Computed values

Calculations on Ir2Al2Ge (space group P-3m1) (element: Ge) with a learned potential, harmonic, on a structure that the potential relaxed and DFT didn't yield a lowest zone-center optical phonon frequency (MLIP, imaginary shown as negative) of 117 cm^-1, a MLIP highest zone-center phonon frequency without the non-analytical correction of 366 cm^-1, a phonon ω_min over cell-doubling q (ML potential, < 0 if imaginary) of 61 cm^-1, a frequency of the most unstable phonon mode with a machine-learned interatomic potential (negative, or 0 if all modes are stable) of 0 cm^-1, a highest phonon wavenumber calculated with a machine-learning force field of 386 cm^-1 and a ⟨ωph⟩ (ML potential) of 197 cm^-1.
With PBEsol, we obtain for the La-Ni-Rh compound LaNi3Rh2 (space group Cmmm) a phonon-limited (1/ρ)(dρ/dT) at T = 300 K of 0.36 % per K.